{"formula": "NaAgSnS3 (sodium silver tin sulfide)", "sg": "Cc", "xc": "Meep, on r2SCAN with the gap of HSE06", "wire-grid extinction ratio (ER) at λ = 193 nm [dB]": 44.2, "WGP transmission T (λ = 193 nm) [%]": 27}